Simulation summary

Calculations on TaI$_{5}$ + HCl → TaClI$_{4}$ + HI (gas-phase protonolysis) with ωB97M-V//ωB97X-D3(BJ) (remark: this method missed its lab check on transition metals' reaction enthalpies) yield a ΔH$_{rxn}$ at 298 K of -20.8 kJ/mol, a molar Gibbs energy change on reaction at 100 °C and a pressure of 1 bar of -25.3 kJ/mol, a molar Gibbs energy change on reaction at 200 °C and a pressure of 1 bar of -26.8 kJ/mol, a molar Gibbs energy change on reaction at 300 °C and a pressure of 1 bar of -28.5 kJ/mol and a molar Gibbs energy change on reaction at 400 °C and a pressure of 1 bar of -30.2 kJ/mol. Calculations on an O atom (bonded to 3 Ga at 1.84 to 1.94 Å) (the higher in coupling of 2 such) in Ga$_{2}$O$_{3}$ in the amorphous state (undefected host, quenched structure no. 4) with r2SCAN with semicore states (remark: such values missed their lab check; a learned potential made the glass) yield a ¹⁷O C_Q of 5.72 MHz. With HSE06 on r2SCAN geometries, we obtain for silicon (space group Fd-3m) substitutionally doped with indium to 7.7×10²⁰ atoms/cm³ (1.56 atomic percent) (periodically doped with neutral impurities, r2SCAN cell parameters from before doping, excluding SOC) (remark: not checked against measurements) a carrier group velocity at the Fermi surface divided by that of the pristine host band, corrected for the array's zone folding of 0.97, a spectral weight of the band crossing E$_{F}$ after unfolding of 71 %, a fraction of the band's weight on indium at the Fermi surface of 10 % and a percentage contribution of the replaced atom to the undoped band at the Fermi level of 1.6 %. Calculations on an O atom (bonded to 2 In and 1 Ga; 3.54 Å from the defect) at interstitial H (charge +1; as a hydroxyl; nearest metals Ga at 2.5 Å, In at 2.7 Å, In at 2.7 Å, In at 2.8 Å and Zn at 3.1 Å) in low-density amorphous InGaZnO$_{4}$ (5.53 g/cm³) with HSE06 on r2SCAN geometries (remark: such values missed their lab check; a learned potential made the glass) yield a ¹⁷O C_Q of 5.75 MHz. Calculations on dissociation of adsorbed RuH(PF$_{3}$)$_{2}$ into Ru(PF$_{3}$)$_{2}$* and H* on Al-terminated RuAl(100) with harmonic transition-state theory on rev-vdW-DF2 (remark: this method missed its lab check on barriers) yield a 200 °C forward rate constant, log10(k/s⁻¹) of 4.4, a 300 °C forward rate constant, log10(k/s⁻¹) of 6.0, a 400 °C forward rate constant, log10(k/s⁻¹) of 7.1 and a log10 of the backward rate constant in site⁻¹ s⁻¹ at 300 °C and unit coverages of 8.6. With PBE0-D3(BJ) on r2SCAN+rVV10 geometries, we obtain for one triplet O2 molecule in amorphous hydrogenated silicon nitride (SiN:H) with 20 atomic percent hydrogen (simulation cell Si$_{44}$N$_{62}$H$_{26}$) (diffusion bottleneck in one simulation cell, ring of 8 Si + 8 N, center 1.37 Å from the nearest unperturbed host atom, closest contact d(O–H) = 1.90 Å) (remark: not checked against measurements; the glass is a bond-switching model; the search can miss sites where the gas takes an electron or reacts; for the intact gas, which may also react with the glass) a permeation barrier (highest point on the lowest-barrier path through the glass, relative to the free gas) of 1.69 eV and an E$_{a}$ for diffusion (highest transition state on the easiest route through the glass vs. the most stable site) of 1.63 eV. Calculations on an O vacancy (charge +1; the missing O was bonded to 2 Ga and 1 Zn; nearest metals Ga at 1.7 Å, Ga at 1.8 Å, Zn at 2.0 Å, Ga at 2.7 Å and Zn at 3.4 Å) in amorphous InGaZnO_x (In/Ga/Zn molar ratio 1/3/2) with HSE06 on r2SCAN geometries (remark: not checked against measurements; a learned potential made the glass; this form is never the stable one in HSE06) yield a standard deviation σ of the entire In, Ga and H hyperfine pattern in ESR of 67.2 mT, a standard deviation of the full EPR spectrum due to In, Ga and H hyperfine splittings excluding the largest-contributing nucleus of 8.0 mT and an unpaired-spin participation ratio relative to the cell size (about 170 atoms) of 0.041. Calculations on wurtzite ZnO with 16.7% Li and 16.7% Al on the cation sublattice (σ = 0, single SQS configuration, Zn$_{32}$Li$_{8}$Al$_{8}$O$_{48}$) with DFT-PBEsol (remark: not checked against measurements) yield a static relative permittivity ε$_{r}$ normal to c at constant strain of 9.25 and an ε$_{33}$^S (static) of 10.03. With RPBE//r2SCAN+rVV10, we obtain for the etch step (*Si)SiI3 → *SiI + SiI2(g) (SiI2 leaving) on H-terminated Si(111) (one H per surface Si atom) (A$_{cell}$ = 1.15 nm²) (remark: r2SCAN+rVV10 missed its lab check on barriers) an E$_{a}$ of 1.28 eV and an overall barrier height (greatest energy of any state above any preceding one, desorption steps included) of 1.28 eV. With scalar-relativistic r2SCAN, we obtain for a neutral Ni atom interacting with a neutral Ta atom in vacuum (lowest-energy electronic state found) an E(next) − E(lowest) for the electron configurations found at R = 1 Å of 0.39 eV, an E(next) − E(lowest) for the electron configurations found at R = 1.1 Å of 0.01 eV, an E(next) − E(lowest) for the electron configurations found at R = 1.2 Å of 0.10 eV, an E(next) − E(lowest) for the electron configurations found at R = 1.3 Å of 0.01 eV, an E(next) − E(lowest) for the electron configurations found at R = 1.4 Å of 0.13 eV and an E(next) − E(lowest) for the electron configurations found at R = 1.5 Å of 0.18 eV. Calculations on a near-interface C dangling bond with three Si back-bonds at SiO$_{2}$ on both polar faces of 4H-SiC, in model 4 (distance from interface 2 0.9 Å, within 4H-SiC, (000$\bar{1}$) C-face in contact with SiO$_{2}$) with DFT-HSE06 (remark: one site in one model; this method failed its lab check) yield a 0/-1 trap level above the valence band edge of 4H-SiC of 1.54 eV, a thermodynamic charge-transition level ε(0/-1) below the conduction-band minimum of 4H-SiC of 1.60 eV, a Fermi level above the amorphous SiO$_{2}$ VBM at which charge states 0 and -1 have equal formation energy of 4.03 eV and a depth of the (0/-1) defect level below the conduction band edge of amorphous SiO$_{2}$ of 3.44 eV. Calculations on the gas-phase dissociative electron attachment e⁻ + InMeI2 → InI2⁻ + CH3 with r2SCAN-D4//ωB97X-D3(BJ) (remark: not checked against measurements) yield a reaction threshold energy from thermochemistry at 0 K of -0.93 eV.